* La₆As₂PSe₃ (space group C2/m): r²SCAN+rVV10 unscreened Drude plasma energy 3.85 eV, lowest principal unscreened plasma frequency 3.67 eV, lowest plasmon energy 1.49 eV, width of the transparent window on the high-energy side of the plasmon 0.54 eV, total solar absorptance of an opaque surface 58 %, daylight transmission at 10 nm thickness 69 %